DFT results

| Crystal | Space group | Case | Functional | Remark | Net spin on the atom (in its Voronoi cell) [electrons] |
|---|---|---|---|---|---|
| o-hafnia | Pca2₁, No. 29 | complex of Sc replacing Hf and F replacing O, charge -1, spin 1/2, on the O site with 3 Hf at a mean 2.10 Å, about C1 symmetry, nucleus: F with 1 Sc at 2.14 Å and 2 Hf at 2.18 to 2.32 Å, part of the defect, 2.32 Å from the atom with the most spin | r2SCAN on HSE06 geometries | this charge is never the stable one; the electron may be partly the host's own | 0.072 |